Relaxed structures from a DFT study of these cases:
- a 2-atom Zn cluster on Ru(0001), with a full layer of H in fcc hollows
- a single Zn adatom on Ru(0001), with a full layer of H in fcc hollows
- a 3-atom Zn cluster on Ru(0001), with a full layer of H in fcc hollows
- a 4-atom Zn cluster on Ru(0001), with a full layer of H in fcc hollows
- a 5-atom Zn cluster on Ru(0001), with a full layer of H in fcc hollows
- a 6-atom Zn cluster on Ru(0001), with a full layer of H in fcc hollows

They can include metastable forms and reference structures, such as a clean host or a free molecule. Learned potentials proposed many of the starting structures, and made any amorphous part.

A slab (H16Ru64Zn4), relaxed in r2SCAN+rVV10 with the first 32 atoms held:
84
Lattice="10.788 0 0 -5.394 9.3427 0 0 0 25.9" pbc="T T F"
Ru -0.002 1.559 2
Ru 2.695 1.559 2
Ru 5.392 1.559 2
Ru 8.089 1.559 2
Ru -1.35 3.894 2
Ru 1.347 3.894 2
Ru 4.044 3.894 2
Ru 6.741 3.894 2
Ru -2.699 6.23 2
Ru -0.002 6.23 2
Ru 2.695 6.23 2
Ru 5.392 6.23 2
Ru -4.047 8.566 2
Ru -1.35 8.566 2
Ru 1.347 8.566 2
Ru 4.044 8.566 2
Ru 1.347 0.78 4.126
Ru 4.044 0.78 4.126
Ru 6.741 0.78 4.126
Ru 9.438 0.78 4.126
Ru -0.002 3.116 4.126
Ru 2.695 3.116 4.126
Ru 5.392 3.116 4.126
Ru 8.089 3.116 4.126
Ru -1.35 5.452 4.126
Ru 1.347 5.452 4.126
Ru 4.044 5.452 4.126
Ru 6.741 5.452 4.126
Ru -2.699 7.787 4.126
Ru -0.002 7.787 4.126
Ru 2.695 7.787 4.126
Ru 5.392 7.787 4.126
Ru -0.004 1.555 6.235
Ru 2.691 1.561 6.226
Ru 5.392 1.56 6.225
Ru 8.095 1.557 6.238
Ru -1.35 3.894 6.23
Ru 1.349 3.898 6.235
Ru 4.042 3.893 6.216
Ru 6.74 3.896 6.228
Ru -2.7 6.23 6.229
Ru 0.003 6.226 6.238
Ru 2.694 6.231 6.225
Ru -4.046 8.568 6.216
Ru -1.352 8.565 6.225
Ru 1.344 8.567 6.215
Ru 4.042 8.566 6.225
Ru 5.396 6.228 6.252
Ru 1.366 0.793 8.333
Ru 4.042 0.781 8.335
Ru 6.71 0.799 8.325
Ru -0.007 3.119 8.34
Ru 2.694 3.092 8.333
Ru 5.39 3.09 8.328
Ru 8.103 3.111 8.337
Ru -1.339 5.442 8.338
Ru -2.678 7.803 8.329
Ru -0.033 7.805 8.326
Ru 2.67 7.802 8.324
Ru 9.438 0.798 8.393
Ru 1.331 5.443 8.393
Ru 6.779 5.429 8.378
Ru 4.045 5.454 8.374
Ru 5.391 7.785 8.375
H 2.693 0.001 9.381
H 5.388 0.004 9.387
H 0.058 0.051 9.41
H 8.025 0.06 9.391
H 1.358 2.331 9.38
H 4.043 2.339 9.381
H 6.727 2.326 9.379
H 9.434 2.316 9.409
H 2.682 4.597 9.409
H 5.376 4.629 9.352
H -2.694 4.67 9.425
H 0.015 4.687 9.409
H -4.017 7.045 9.352
H -1.347 7.027 9.379
H 1.264 7.036 9.391
H 4.624 6.674 9.508
Zn 2.708 6.305 10.518
Zn 3.985 8.516 10.518
Zn 6.697 5.477 10.918
Zn 4.8 6.571 11.834

A slab (H16Ru64Zn4), relaxed in RPBE with the first 32 atoms held:
84
Lattice="10.788 0 0 -5.394 9.3427 0 0 0 25.9" pbc="T T F"
Ru -0.002 1.559 2
Ru 2.695 1.559 2
Ru 5.392 1.559 2
Ru 8.089 1.559 2
Ru -1.35 3.894 2
Ru 1.347 3.894 2
Ru 4.044 3.894 2
Ru 6.741 3.894 2
Ru -2.699 6.23 2
Ru -0.002 6.23 2
Ru 2.695 6.23 2
Ru 5.392 6.23 2
Ru -4.047 8.566 2
Ru -1.35 8.566 2
Ru 1.347 8.566 2
Ru 4.044 8.566 2
Ru 1.347 0.78 4.126
Ru 4.044 0.78 4.126
Ru 6.741 0.78 4.126
Ru 9.438 0.78 4.126
Ru -0.002 3.116 4.126
Ru 2.695 3.116 4.126
Ru 5.392 3.116 4.126
Ru 8.089 3.116 4.126
Ru -1.35 5.452 4.126
Ru 1.347 5.452 4.126
Ru 4.044 5.452 4.126
Ru 6.741 5.452 4.126
Ru -2.699 7.787 4.126
Ru -0.002 7.787 4.126
Ru 2.695 7.787 4.126
Ru 5.392 7.787 4.126
Ru 2.695 1.559 6.249
Ru 8.089 1.559 6.249
Ru 5.392 6.216 6.238
Ru -0.002 1.562 6.296
Ru 5.392 1.563 6.273
Ru -1.349 3.892 6.287
Ru 1.345 3.892 6.287
Ru 4.046 3.902 6.273
Ru 6.738 3.902 6.273
Ru -2.705 6.236 6.3
Ru -0.002 6.231 6.288
Ru 2.702 6.236 6.3
Ru -4.038 8.566 6.28
Ru -1.356 8.564 6.275
Ru 1.352 8.564 6.275
Ru 4.035 8.566 6.28
Ru 5.392 7.77 8.341
Ru 1.396 0.793 8.443
Ru 4.049 0.793 8.419
Ru 6.736 0.793 8.418
Ru 9.389 0.793 8.443
Ru 2.703 3.108 8.415
Ru 5.392 3.095 8.42
Ru 8.082 3.108 8.415
Ru -1.323 5.447 8.423
Ru 1.32 5.447 8.423
Ru -0.002 7.779 8.419
Ru -0.002 3.129 8.524
Ru 4.044 5.456 8.508
Ru 6.74 5.456 8.508
Ru -2.694 7.784 8.558
Ru 2.691 7.784 8.558
H 5.392 9.309 9.279
H 5.392 0.024 9.461
H 4.045 2.334 9.489
H 6.739 2.334 9.488
H -1.401 2.457 9.548
H 1.397 2.457 9.548
H -0.002 4.648 9.539
H 2.746 4.607 9.483
H 8.038 4.607 9.483
H -1.31 7.06 9.513
H 1.307 7.06 9.513
H 5.393 4.61 9.553
H -2.526 9.313 9.578
H 2.523 9.312 9.578
H -3.361 6.591 9.716
H 3.357 6.592 9.716
Zn 5.393 6.383 10.657
Zn -0.002 1.532 10.826
Zn -4.051 8.612 10.815
Zn 4.047 8.612 10.815

A slab (H16Ru64Zn4), relaxed in PBEsol with the first 32 atoms held:
84
Lattice="10.788 0 0 -5.394 9.3427 0 0 0 25.9" pbc="T T F"
Ru -0.002 1.559 2
Ru 2.695 1.559 2
Ru 5.392 1.559 2
Ru 8.089 1.559 2
Ru -1.35 3.894 2
Ru 1.347 3.894 2
Ru 4.044 3.894 2
Ru 6.741 3.894 2
Ru -2.699 6.23 2
Ru -0.002 6.23 2
Ru 2.695 6.23 2
Ru 5.392 6.23 2
Ru -4.047 8.566 2
Ru -1.35 8.566 2
Ru 1.347 8.566 2
Ru 4.044 8.566 2
Ru 1.347 0.78 4.126
Ru 4.044 0.78 4.126
Ru 6.741 0.78 4.126
Ru 9.438 0.78 4.126
Ru -0.002 3.116 4.126
Ru 2.695 3.116 4.126
Ru 5.392 3.116 4.126
Ru 8.089 3.116 4.126
Ru -1.35 5.452 4.126
Ru 1.347 5.452 4.126
Ru 4.044 5.452 4.126
Ru 6.741 5.452 4.126
Ru -2.699 7.787 4.126
Ru -0.002 7.787 4.126
Ru 2.695 7.787 4.126
Ru 5.392 7.787 4.126
Ru -0.002 1.566 6.238
Ru 2.699 1.56 6.196
Ru 5.392 1.56 6.22
Ru 8.086 1.56 6.196
Ru -1.349 3.891 6.233
Ru 1.345 3.891 6.233
Ru 4.045 3.902 6.22
Ru 6.74 3.902 6.22
Ru -2.703 6.235 6.242
Ru -0.002 6.229 6.229
Ru 2.7 6.235 6.242
Ru 5.392 6.211 6.185
Ru -4.032 8.568 6.218
Ru -1.356 8.564 6.222
Ru 1.353 8.564 6.222
Ru 4.029 8.568 6.218
Ru 5.392 7.768 8.221
Ru 1.409 0.795 8.334
Ru 4.053 0.796 8.316
Ru 6.732 0.796 8.316
Ru 9.376 0.795 8.334
Ru 2.707 3.109 8.313
Ru 5.392 3.09 8.315
Ru 8.078 3.109 8.313
Ru -1.321 5.447 8.325
Ru 1.318 5.447 8.325
Ru -0.002 7.778 8.315
Ru -0.002 3.132 8.404
Ru 4.044 5.453 8.386
Ru 6.741 5.453 8.386
Ru -2.695 7.783 8.433
Ru 2.692 7.783 8.432
H 5.392 9.319 9.091
H 5.392 0.016 9.341
H 4.044 2.335 9.373
H 6.74 2.335 9.373
H -1.397 2.456 9.422
H 1.393 2.457 9.422
H 2.737 4.615 9.356
H 5.392 4.617 9.423
H 8.048 4.615 9.356
H -0.002 4.654 9.413
H -1.315 7.053 9.383
H 1.312 7.053 9.383
H -2.55 9.312 9.448
H 2.547 9.312 9.448
H -3.327 6.578 9.586
H 3.323 6.578 9.585
Zn 5.392 6.403 10.419
Zn -0.002 1.469 10.55
Zn -4.109 8.582 10.553
Zn 4.105 8.582 10.553

A slab (H16Ru64Zn4), relaxed in RPBE with the first 32 atoms held:
84
Lattice="10.788 0 0 -5.394 9.3427 0 0 0 25.9" pbc="T T F"
Ru -0.002 1.559 2
Ru 2.695 1.559 2
Ru 5.392 1.559 2
Ru 8.089 1.559 2
Ru -1.35 3.894 2
Ru 1.347 3.894 2
Ru 4.044 3.894 2
Ru 6.741 3.894 2
Ru -2.699 6.23 2
Ru -0.002 6.23 2
Ru 2.695 6.23 2
Ru 5.392 6.23 2
Ru -4.047 8.566 2
Ru -1.35 8.566 2
Ru 1.347 8.566 2
Ru 4.044 8.566 2
Ru 1.347 0.78 4.126
Ru 4.044 0.78 4.126
Ru 6.741 0.78 4.126
Ru 9.438 0.78 4.126
Ru -0.002 3.116 4.126
Ru 2.695 3.116 4.126
Ru 5.392 3.116 4.126
Ru 8.089 3.116 4.126
Ru -1.35 5.452 4.126
Ru 1.347 5.452 4.126
Ru 4.044 5.452 4.126
Ru 6.741 5.452 4.126
Ru -2.699 7.787 4.126
Ru -0.002 7.787 4.126
Ru 2.695 7.787 4.126
Ru 5.392 7.787 4.126
Ru -0.005 1.555 6.281
Ru 2.691 1.561 6.271
Ru 5.392 1.561 6.273
Ru 8.095 1.556 6.284
Ru -1.351 3.895 6.275
Ru 1.349 3.899 6.281
Ru 4.043 3.895 6.263
Ru 6.739 3.9 6.279
Ru -2.704 6.229 6.279
Ru 0.003 6.226 6.284
Ru 2.696 6.234 6.273
Ru 5.395 6.229 6.308
Ru -4.048 8.566 6.263
Ru -1.352 8.565 6.273
Ru 1.348 8.565 6.265
Ru 4.041 8.564 6.273
Ru 1.363 0.791 8.418
Ru 4.042 0.781 8.427
Ru 6.714 0.796 8.413
Ru -0.007 3.119 8.429
Ru 2.694 3.096 8.418
Ru 5.388 3.097 8.417
Ru 8.102 3.111 8.425
Ru -1.34 5.443 8.426
Ru -2.684 7.8 8.417
Ru -0.029 7.802 8.413
Ru 2.675 7.799 8.434
Ru 9.438 0.796 8.491
Ru 1.333 5.444 8.492
Ru 6.774 5.433 8.504
Ru 4.044 5.457 8.477
Ru 5.388 7.785 8.477
H 2.692 0.004 9.485
H 5.389 0.004 9.489
H 0.071 0.057 9.519
H 8.016 0.065 9.504
H 1.358 2.331 9.481
H 4.04 2.339 9.485
H 6.728 2.323 9.479
H 9.434 2.321 9.516
H 2.684 4.582 9.519
H 5.362 4.623 9.485
H -2.676 4.66 9.534
H 0.011 4.685 9.516
H -1.345 7.027 9.479
H 1.256 7.04 9.504
H -4.02 7.06 9.485
H 4.626 6.673 9.647
Zn 2.677 6.277 10.742
Zn 3.995 8.559 10.742
Zn 6.74 5.452 11.152
Zn 4.796 6.576 12.16

A slab (H16Ru64Zn4), relaxed in PBEsol with the first 32 atoms held:
84
Lattice="10.788 0 0 -5.394 9.3427 0 0 0 25.9" pbc="T T F"
Ru -0.002 1.559 2
Ru 2.695 1.559 2
Ru 5.392 1.559 2
Ru 8.089 1.559 2
Ru -1.35 3.894 2
Ru 1.347 3.894 2
Ru 4.044 3.894 2
Ru 6.741 3.894 2
Ru -2.699 6.23 2
Ru -0.002 6.23 2
Ru 2.695 6.23 2
Ru 5.392 6.23 2
Ru -4.047 8.566 2
Ru -1.35 8.566 2
Ru 1.347 8.566 2
Ru 4.044 8.566 2
Ru 1.347 0.78 4.126
Ru 4.044 0.78 4.126
Ru 6.741 0.78 4.126
Ru 9.438 0.78 4.126
Ru -0.002 3.116 4.126
Ru 2.695 3.116 4.126
Ru 5.392 3.116 4.126
Ru 8.089 3.116 4.126
Ru -1.35 5.452 4.126
Ru 1.347 5.452 4.126
Ru 4.044 5.452 4.126
Ru 6.741 5.452 4.126
Ru -2.699 7.787 4.126
Ru -0.002 7.787 4.126
Ru 2.695 7.787 4.126
Ru 5.392 7.787 4.126
Ru -0.004 1.555 6.227
Ru 2.691 1.561 6.216
Ru 5.392 1.561 6.216
Ru 8.095 1.557 6.228
Ru -1.35 3.894 6.222
Ru 1.349 3.899 6.227
Ru 4.042 3.893 6.21
Ru 6.74 3.896 6.222
Ru -2.7 6.23 6.222
Ru 0.003 6.226 6.229
Ru 2.694 6.232 6.22
Ru 5.396 6.228 6.245
Ru -4.047 8.568 6.21
Ru -1.353 8.565 6.216
Ru 1.345 8.567 6.209
Ru 4.041 8.566 6.22
Ru 1.366 0.794 8.317
Ru 4.042 0.781 8.319
Ru 6.711 0.798 8.31
Ru -0.007 3.119 8.328
Ru 2.693 3.092 8.317
Ru 5.39 3.091 8.315
Ru 8.103 3.111 8.325
Ru -1.339 5.442 8.325
Ru -2.679 7.802 8.316
Ru -0.032 7.804 8.31
Ru 2.668 7.803 8.318
Ru 9.437 0.798 8.375
Ru 1.331 5.443 8.376
Ru 6.778 5.43 8.363
Ru 4.046 5.454 8.362
Ru 5.392 7.784 8.362
H 5.364 4.62 9.348
H -4.016 7.06 9.347
H 2.694 0.004 9.364
H 5.387 0.005 9.368
H 0.068 0.055 9.392
H 8.015 0.066 9.377
H 1.355 2.333 9.364
H 4.041 2.337 9.364
H 6.731 2.327 9.362
H 9.434 2.322 9.392
H 2.684 4.587 9.392
H -2.673 4.658 9.402
H 0.01 4.684 9.392
H -1.346 7.023 9.362
H 1.254 7.041 9.377
H 4.69 6.636 9.519
Zn 2.719 6.303 10.497
Zn 3.993 8.509 10.497
Zn 6.703 5.474 10.902
Zn 4.803 6.57 11.822

A slab (H16Ru64Zn5), relaxed in r2SCAN+rVV10 with the first 32 atoms held:
85
Lattice="10.788 0 0 -5.394 9.3427 0 0 0 25.9" pbc="T T F"
Ru -0.002 1.559 2
Ru 2.695 1.559 2
Ru 5.392 1.559 2
Ru 8.089 1.559 2
Ru -1.35 3.894 2
Ru 1.347 3.894 2
Ru 4.044 3.894 2
Ru 6.741 3.894 2
Ru -2.699 6.23 2
Ru -0.002 6.23 2
Ru 2.695 6.23 2
Ru 5.392 6.23 2
Ru -4.047 8.566 2
Ru -1.35 8.566 2
Ru 1.347 8.566 2
Ru 4.044 8.566 2
Ru 1.347 0.78 4.126
Ru 4.044 0.78 4.126
Ru 6.741 0.78 4.126
Ru 9.438 0.78 4.126
Ru -0.002 3.116 4.126
Ru 2.695 3.116 4.126
Ru 5.392 3.116 4.126
Ru 8.089 3.116 4.126
Ru -1.35 5.452 4.126
Ru 1.347 5.452 4.126
Ru 4.044 5.452 4.126
Ru 6.741 5.452 4.126
Ru -2.699 7.787 4.126
Ru -0.002 7.787 4.126
Ru 2.695 7.787 4.126
Ru 5.392 7.787 4.126
Ru 2.697 1.545 6.192
Ru 0.004 1.562 6.238
Ru 5.386 1.56 6.246
Ru 8.09 1.559 6.246
Ru -1.345 3.898 6.238
Ru 1.327 3.883 6.214
Ru 4.06 3.895 6.233
Ru 6.735 3.896 6.231
Ru -2.692 6.233 6.238
Ru -0.012 6.239 6.192
Ru 2.704 6.244 6.233
Ru 5.393 6.23 6.201
Ru -4.042 8.57 6.238
Ru -1.351 8.566 6.239
Ru 1.344 8.56 6.245
Ru 4.042 8.56 6.231
Ru 2.678 3.096 8.241
Ru 1.321 5.447 8.241
Ru 6.771 0.798 8.323
Ru 9.413 0.776 8.325
Ru 8.073 3.097 8.325
Ru 4.096 5.482 8.345
Ru 6.733 5.466 8.33
Ru -2.728 7.771 8.33
Ru 5.401 7.774 8.329
Ru 1.349 0.788 8.401
Ru 4.041 0.796 8.405
Ru -1.342 5.45 8.401
Ru 0.01 7.777 8.404
Ru 0.002 3.118 8.465
Ru 5.396 3.117 8.458
Ru 2.698 7.79 8.458
H 2.68 4.665 9.114
H 9.409 2.321 9.367
H 6.765 2.389 9.407
H -2.718 4.745 9.362
H -1.366 7.026 9.449
H 6.719 6.996 9.405
H -5.343 9.293 9.362
H -2.69 9.322 9.449
H -0.151 9.259 9.405
H 2.752 9.34 9.407
H 5.63 4.553 9.51
H 4.058 7.272 9.508
H 0.678 1.945 9.609
H 4.716 1.929 9.612
H -0.677 4.29 9.609
H 1.328 7.796 9.612
Zn 0.178 6.147 10.45
Zn 2.713 1.756 10.45
Zn 1.391 3.92 10.589
Zn 4.019 3.954 10.562
Zn 2.734 6.178 10.563

A slab (H16Ru64Zn5), relaxed in r2SCAN+rVV10 with the first 32 atoms held:
85
Lattice="10.788 0 0 -5.394 9.3427 0 0 0 25.9" pbc="T T F"
Ru -0.002 1.559 2
Ru 2.695 1.559 2
Ru 5.392 1.559 2
Ru 8.089 1.559 2
Ru -1.35 3.894 2
Ru 1.347 3.894 2
Ru 4.044 3.894 2
Ru 6.741 3.894 2
Ru -2.699 6.23 2
Ru -0.002 6.23 2
Ru 2.695 6.23 2
Ru 5.392 6.23 2
Ru -4.047 8.566 2
Ru -1.35 8.566 2
Ru 1.347 8.566 2
Ru 4.044 8.566 2
Ru 1.347 0.78 4.126
Ru 4.044 0.78 4.126
Ru 6.741 0.78 4.126
Ru 9.438 0.78 4.126
Ru -0.002 3.116 4.126
Ru 2.695 3.116 4.126
Ru 5.392 3.116 4.126
Ru 8.089 3.116 4.126
Ru -1.35 5.452 4.126
Ru 1.347 5.452 4.126
Ru 4.044 5.452 4.126
Ru 6.741 5.452 4.126
Ru -2.699 7.787 4.126
Ru -0.002 7.787 4.126
Ru 2.695 7.787 4.126
Ru 5.392 7.787 4.126
Ru -0.002 1.561 6.209
Ru 2.697 1.559 6.232
Ru 5.387 1.556 6.221
Ru 8.086 1.565 6.234
Ru -1.351 3.901 6.23
Ru 1.347 3.894 6.238
Ru 4.04 3.894 6.241
Ru 6.745 3.902 6.232
Ru -2.697 6.218 6.204
Ru -0.008 6.23 6.247
Ru 2.694 6.23 6.238
Ru 5.393 6.227 6.239
Ru -4.057 8.568 6.234
Ru -1.341 8.57 6.216
Ru 1.348 8.565 6.229
Ru 4.037 8.567 6.209
Ru 1.308 0.801 8.336
Ru 6.761 0.803 8.327
Ru 9.428 0.794 8.322
Ru -0.012 3.112 8.329
Ru 5.409 3.124 8.328
Ru 8.084 3.1 8.337
Ru 1.378 5.439 8.334
Ru 4.025 5.441 8.347
Ru -2.693 7.786 8.287
Ru 2.696 7.784 8.331
Ru 4.07 0.785 8.352
Ru 2.693 3.118 8.415
Ru 6.742 5.431 8.374
Ru -1.352 5.458 8.423
Ru -0.005 7.778 8.415
Ru 5.339 7.793 8.364
H 6.674 7.037 9.294
H -2.828 9.244 9.278
H 8.084 0.022 9.368
H 10.759 0.015 9.372
H 6.747 2.332 9.395
H 9.437 2.332 9.381
H 1.314 2.393 9.445
H 4.071 2.374 9.426
H -0.053 4.613 9.381
H 2.705 4.64 9.428
H 5.419 4.681 9.395
H 4.058 7.016 9.428
H 1.38 7.068 9.379
H 0.13 9.325 9.428
H -2.664 4.659 9.462
H -0.651 6.612 9.59
Zn 2.682 1.418 10.607
Zn -2.57 6.455 10.558
Zn -1.152 8.579 10.6
Zn 5.485 7.928 10.907
Zn -3.234 8.647 11.81

A slab (H16Ru64Zn5), relaxed in r2SCAN+rVV10 with the first 32 atoms held:
85
Lattice="10.788 0 0 -5.394 9.3427 0 0 0 25.9" pbc="T T F"
Ru -0.002 1.559 2
Ru 2.695 1.559 2
Ru 5.392 1.559 2
Ru 8.089 1.559 2
Ru -1.35 3.894 2
Ru 1.347 3.894 2
Ru 4.044 3.894 2
Ru 6.741 3.894 2
Ru -2.699 6.23 2
Ru -0.002 6.23 2
Ru 2.695 6.23 2
Ru 5.392 6.23 2
Ru -4.047 8.566 2
Ru -1.35 8.566 2
Ru 1.347 8.566 2
Ru 4.044 8.566 2
Ru 1.347 0.78 4.126
Ru 4.044 0.78 4.126
Ru 6.741 0.78 4.126
Ru 9.438 0.78 4.126
Ru -0.002 3.116 4.126
Ru 2.695 3.116 4.126
Ru 5.392 3.116 4.126
Ru 8.089 3.116 4.126
Ru -1.35 5.452 4.126
Ru 1.347 5.452 4.126
Ru 4.044 5.452 4.126
Ru 6.741 5.452 4.126
Ru -2.699 7.787 4.126
Ru -0.002 7.787 4.126
Ru 2.695 7.787 4.126
Ru 5.392 7.787 4.126
Ru -0.006 1.567 6.23
Ru 2.698 1.558 6.241
Ru 5.392 1.556 6.237
Ru 8.088 1.565 6.23
Ru -1.354 3.886 6.21
Ru 1.344 3.891 6.238
Ru 4.044 3.895 6.237
Ru 6.747 3.895 6.244
Ru -2.708 6.234 6.215
Ru 0.007 6.23 6.236
Ru 2.701 6.233 6.208
Ru 5.39 6.229 6.228
Ru -4.044 8.564 6.224
Ru -1.352 8.565 6.23
Ru 1.345 8.567 6.213
Ru 4.046 8.572 6.23
Ru 1.325 0.793 8.328
Ru 6.748 0.78 8.33
Ru 9.441 0.764 8.335
Ru 2.713 3.103 8.348
Ru 5.363 3.1 8.333
Ru 4.045 5.45 8.331
Ru -1.361 5.477 8.304
Ru -2.723 7.791 8.341
Ru 0.015 7.802 8.35
Ru 2.711 7.801 8.322
Ru 5.363 7.811 8.326
Ru 4.043 0.779 8.404
Ru -0.001 3.09 8.377
Ru 8.085 3.123 8.418
Ru 6.745 5.444 8.409
Ru 1.411 5.453 8.361
H 0.072 4.68 9.28
H 2.659 0.022 9.411
H 5.426 0.037 9.441
H 1.322 2.347 9.402
H 4.031 2.306 9.421
H 6.783 2.28 9.383
H 2.691 4.676 9.427
H 5.359 4.735 9.375
H -0.846 6.706 9.444
H 1.394 7.036 9.36
H 4.051 7.025 9.374
H 6.621 7.002 9.41
H 2.692 9.337 9.378
H 5.386 9.338 9.394
H 9.406 2.32 9.457
H 7.389 4.284 9.587
Zn -1.461 4.085 10.555
Zn -2.861 6.232 10.57
Zn -1.349 8.348 10.579
Zn 1.265 5.574 10.909
Zn -0.812 6.251 11.843

A slab (H16Ru64Zn5), relaxed in r2SCAN+rVV10 with the first 32 atoms held:
85
Lattice="10.788 0 0 -5.394 9.3427 0 0 0 25.9" pbc="T T F"
Ru -0.002 1.559 2
Ru 2.695 1.559 2
Ru 5.392 1.559 2
Ru 8.089 1.559 2
Ru -1.35 3.894 2
Ru 1.347 3.894 2
Ru 4.044 3.894 2
Ru 6.741 3.894 2
Ru -2.699 6.23 2
Ru -0.002 6.23 2
Ru 2.695 6.23 2
Ru 5.392 6.23 2
Ru -4.047 8.566 2
Ru -1.35 8.566 2
Ru 1.347 8.566 2
Ru 4.044 8.566 2
Ru 1.347 0.78 4.126
Ru 4.044 0.78 4.126
Ru 6.741 0.78 4.126
Ru 9.438 0.78 4.126
Ru -0.002 3.116 4.126
Ru 2.695 3.116 4.126
Ru 5.392 3.116 4.126
Ru 8.089 3.116 4.126
Ru -1.35 5.452 4.126
Ru 1.347 5.452 4.126
Ru 4.044 5.452 4.126
Ru 6.741 5.452 4.126
Ru -2.699 7.787 4.126
Ru -0.002 7.787 4.126
Ru 2.695 7.787 4.126
Ru 5.392 7.787 4.126
Ru -0.003 1.557 6.243
Ru 2.693 1.563 6.234
Ru 5.394 1.557 6.218
Ru 8.098 1.562 6.238
Ru -1.357 3.889 6.232
Ru 1.354 3.891 6.217
Ru 4.039 3.905 6.207
Ru 6.747 3.898 6.219
Ru -2.698 6.231 6.227
Ru 0.003 6.222 6.227
Ru 2.702 6.234 6.233
Ru 5.392 6.228 6.243
Ru -4.05 8.564 6.244
Ru -1.348 8.563 6.21
Ru 1.351 8.561 6.208
Ru 4.044 8.572 6.244
Ru 4.032 0.74 8.325
Ru 6.746 0.727 8.322
Ru 1.355 0.774 8.343
Ru 0.021 3.132 8.327
Ru 5.384 3.109 8.279
Ru 1.325 5.435 8.328
Ru -1.326 5.453 8.332
Ru -2.689 7.8 8.333
Ru 2.699 7.8 8.341
Ru 5.403 7.808 8.336
Ru 2.681 3.123 8.368
Ru 8.12 3.14 8.355
Ru 4.05 5.448 8.419
Ru 6.732 5.45 8.434
Ru -0.016 7.795 8.35
Ru 9.438 0.768 8.507
H 6.631 2.266 9.235
H 3.994 2.248 9.321
H 2.696 0.019 9.387
H 1.363 2.348 9.398
H -1.279 2.466 9.365
H 0.002 4.681 9.398
H -3.989 7.014 9.376
H -1.294 7.012 9.38
H 1.312 6.982 9.35
H 3.973 7.018 9.399
H -5.335 9.339 9.389
H 2.7 4.72 9.462
H -2.667 4.865 9.462
H 2.083 9.029 9.525
H 5.392 5.42 9.613
H 9.353 0.624 10.235
Zn 5.333 0.012 10.455
Zn 4.235 3.854 10.535
Zn 7.917 1.555 10.631
Zn 6.848 3.943 10.582
Zn 5.633 2.089 11.65

A slab (H16Ru64Zn5), relaxed in RPBE with the first 32 atoms held:
85
Lattice="10.788 0 0 -5.394 9.3427 0 0 0 25.9" pbc="T T F"
Ru -0.002 1.559 2
Ru 2.695 1.559 2
Ru 5.392 1.559 2
Ru 8.089 1.559 2
Ru -1.35 3.894 2
Ru 1.347 3.894 2
Ru 4.044 3.894 2
Ru 6.741 3.894 2
Ru -2.699 6.23 2
Ru -0.002 6.23 2
Ru 2.695 6.23 2
Ru 5.392 6.23 2
Ru -4.047 8.566 2
Ru -1.35 8.566 2
Ru 1.347 8.566 2
Ru 4.044 8.566 2
Ru 1.347 0.78 4.126
Ru 4.044 0.78 4.126
Ru 6.741 0.78 4.126
Ru 9.438 0.78 4.126
Ru -0.002 3.116 4.126
Ru 2.695 3.116 4.126
Ru 5.392 3.116 4.126
Ru 8.089 3.116 4.126
Ru -1.35 5.452 4.126
Ru 1.347 5.452 4.126
Ru 4.044 5.452 4.126
Ru 6.741 5.452 4.126
Ru -2.699 7.787 4.126
Ru -0.002 7.787 4.126
Ru 2.695 7.787 4.126
Ru 5.392 7.787 4.126
Ru 2.698 1.552 6.242
Ru -0.006 6.236 6.242
Ru 0.005 1.56 6.283
Ru 5.385 1.561 6.293
Ru 8.09 1.559 6.298
Ru -1.346 3.9 6.283
Ru 1.335 3.888 6.274
Ru 4.052 3.892 6.286
Ru 6.736 3.895 6.276
Ru -2.692 6.234 6.279
Ru 2.698 6.239 6.286
Ru 5.391 6.229 6.25
Ru -4.041 8.57 6.279
Ru -1.349 8.566 6.285
Ru 1.345 8.559 6.293
Ru 4.042 8.561 6.276
Ru 6.767 0.795 8.411
Ru 9.416 0.776 8.415
Ru 2.683 3.097 8.353
Ru 8.074 3.099 8.414
Ru 1.324 5.45 8.353
Ru 4.086 5.476 8.428
Ru 6.733 5.462 8.417
Ru -2.725 7.772 8.416
Ru 5.397 7.776 8.417
Ru 1.349 0.789 8.496
Ru 4.04 0.797 8.507
Ru -1.341 5.449 8.496
Ru 0.011 7.775 8.506
Ru -0.001 3.116 8.558
Ru 5.391 3.121 8.571
Ru 2.699 7.784 8.571
H 2.671 4.658 9.288
H 8.146 0.003 9.519
H 9.402 2.316 9.481
H 6.77 2.386 9.519
H -2.72 4.749 9.476
H -1.39 7.042 9.548
H 6.72 6.997 9.498
H -5.341 9.289 9.476
H -2.69 9.293 9.548
H -0.148 9.26 9.525
H 5.67 4.562 9.622
H 4.086 7.302 9.622
H 0.675 1.943 9.716
H 4.723 1.927 9.733
H -0.68 4.288 9.717
H 1.33 7.803 9.733
Zn 2.737 1.725 10.668
Zn 0.163 6.183 10.668
Zn 1.336 3.888 10.824
Zn 4.095 3.99 10.82
Zn 2.803 6.226 10.821
